First-principles data

diffusion of the pair of substitutional Si and a vacancy on Al sites along the Σ5 (310)[001] symmetric tilt grain boundary in θ-CuAl2 was studied in RPBE (remark: not checked against measurements), where its segregation energy referenced to the identical defect in bulk CuAl$_{2}$ (negative values favor segregation) equals -0.96 eV.